Computed values

Formula, Symmetry, Case, Functional, Calculated lowest direct band-gap energy E_dir [eV]
wulfenite (PbMoO4), I41/a, at 3 GPa, rMS-RPBEl, 2.789
Cd6ZnSe7, No. 160, -, HSE06 hybrid DFT, 1.524
HfAuAl, No. 216, -, GW (G₀W₀@r2SCAN), 1.254
GaNbO4, C2/m, +3% biaxial strain in the (010) plane, DD-r2SCANH+SOC, 6.553